Simulation summary

| Formula | Space group | System | Functional | Remark | a<sub>iso</sub>(²⁷Al) [MHz] | Axial hyperfine coupling constant b of ²⁷Al with A∥ = a + 2b [MHz] |
|---|---|---|---|---|---|---|
| 2H-AlN | - | point defect O<sub>N</sub>, charge 0, spin 1/2, about Cs symmetry, nucleus: Al with 4 N at 1.87 to 1.91 Å, 3.11 Å from the atom with the most spin, mean of 2 alike | r²SCAN on HSE06 geometries | this charge is never the stable one; the isotropic part lacks core polarization | 31.0 | 1.34 |
| sapphire (Al<sub>2</sub>O<sub>3</sub>) | - | point defect Mg<sub>Al</sub>, charge +1, spin 1, about C1 symmetry, nucleus: Al with 6 O at 1.82 to 1.98 Å, 1.87 Å from the atom with the most spin | r²SCAN on HSE06 geometries | the isotropic part lacks core polarization | -10.1 | 0.32 |
| alpha-quartz SiO2 | P3221 | Al on Si's site next to B on Si's site, charge -1, spin 1/2, about C1 symmetry, nucleus: Al with 4 O at 1.70 to 1.84 Å, part of the defect, 1.84 Å from the atom with the most spin | r²SCAN on HSE06 geometries | HSE06, which gave the structure, may spread the hole too far; the isotropic part lacks core polarization | -25.0 | 0.96 |